Calculated properties

According to PBE+U, Eu2AgGa10Si2 (P4/nbm) has a lattice constant a of 6.316 Å and a lattice constant c of 15.41 Å.

At the PBE0@PBE level, rocksalt silver(I) bromide shows a calculated band gap of 2.7 eV. In experiments on it, the band gap is 2.68 eV.